Simulation summary

| formula | system | method | remark | result |
|---|---|---|---|---|
| amorphous indium gallium zinc oxide with an atomic ratio of In:Ga:Zn = 2:1:1 | Ga atom (bonded to 4 O; 3.29 Å from the defect) at an O vacancy (charge +2; the missing O was bonded to 2 In and 2 Zn; nearest metals Zn at 1.8 Å, Zn at 2.1 Å, In at 2.3 Å, In at 2.7 Å and Ga at 3.3 Å) | DFT (r2SCAN) | such values missed their lab check; a learned potential made the glass; includes a lasting rearrangement of the glass | ⁷¹Ga quadrupole coupling C_Q (eQV_zz/h) -14.9 MHz; quadrupolar asymmetry parameter η$_Q$ 0.73 |
| InGaZnO$_4$ in the amorphous phase | Ga atom (bonded to 4 O; 3.20 Å from the defect) at an O vacancy holding one H (charge -1; as H on metal; the missing O was bonded to 2 In and 1 Ga; nearest metals In at 1.9 Å, In at 2.5 Å, Ga at 3.1 Å, Ga at 3.7 Å and Ga at 3.8 Å) | DFT (r2SCAN) | such values missed their lab check; a learned potential made the glass; it may ionize in a larger cell; metals trap two of the electrons, and in HSE06 such forms are almost never as stable as charge +1 | ⁷¹Ga quadrupole coupling C_Q (eQV_zz/h) -12.7 MHz; quadrupolar asymmetry parameter η$_Q$ 0.45 |
| amorphous indium gallium zinc oxide with an atomic ratio of In:Ga:Zn = 1:1:4 | Ga atom (bonded to 4 O; 3.89 Å from the defect) at an O vacancy (charge 0; the missing O was bonded to 1 In, 1 Ga and 1 Zn; nearest metals In at 1.9 Å, Zn at 2.0 Å, Ga at 2.0 Å, Zn at 3.2 Å and Zn at 3.3 Å) | HSE06 on r2SCAN geometries | such values missed their lab check; a learned potential made the glass; it may ionize in a larger cell | ⁷¹Ga quadrupole coupling C_Q (eQV_zz/h) 13.5 MHz |
| amorphous In-Ga mixed oxide with a molar In-to-Ga ratio of 1:2 | Ga atom (bonded to 5 O at 1.85 to 2.03 Å), sample 2, generated by quenching, no defect introduced | HSE06 on r2SCAN geometries | such values missed their lab check; a learned potential made the glass; the sign means little, as η is near 1 | ⁷¹Ga quadrupole coupling C_Q (eQV_zz/h) 9.4 MHz |
| amorphous In-Ga oxide (In:Ga = 3:1) | Ga atom (bonded to 4 O at 1.79 to 1.91 Å), defect-free, quenched sample 2 | r2SCAN with semicore states | such values missed their lab check; a learned potential made the glass | ⁷¹Ga quadrupole coupling C_Q (eQV_zz/h) 16.3 MHz |
| amorphous In-Ga-Zn oxide (In:Ga:Zn = 4:2:3) | Ga atom (bonded to 4 O; 2.56 Å from the defect) at an O vacancy (charge +2; the missing O was bonded to 1 In, 1 Ga and 2 Zn; nearest metals Zn at 2.1 Å, In at 2.5 Å, Ga at 2.6 Å, Zn at 2.7 Å and Zn at 3.5 Å) | DFT (r2SCAN) | such values missed their lab check; a learned potential made the glass; includes a lasting rearrangement of the glass | ⁷¹Ga quadrupole coupling C_Q (eQV_zz/h) 26.3 MHz; quadrupolar asymmetry parameter η$_Q$ 0.71 |
| amorphous Ga-Zn mixed oxide with a molar Ga-to-Zn ratio of 1:2 | Ga atom (bonded to 5 O; to 4 O without the defect; 3.92 Å from the defect) at interstitial H (charge -1; as H on metal; nearest metals Zn at 1.6 Å, Zn at 1.6 Å, Zn at 2.6 Å, Zn at 2.8 Å and Zn at 3.5 Å) | DFT (r2SCAN) | such values missed their lab check; a learned potential made the glass; usually not the lowest form at this charge; includes a lasting rearrangement of the glass | ⁷¹Ga quadrupole coupling C_Q (eQV_zz/h) 22.5 MHz; quadrupolar asymmetry parameter η$_Q$ 0.20 |
| amorphous In-Ga mixed oxide with a molar In-to-Ga ratio of 2:1 | Ga atom (bonded to 5 O at 1.93 to 2.00 Å), sample 2, generated by quenching, no defect introduced | LAK on r2SCAN geometries | such values missed their lab check; a learned potential made the glass | ⁷¹Ga quadrupole coupling C_Q (eQV_zz/h) 15.4 MHz |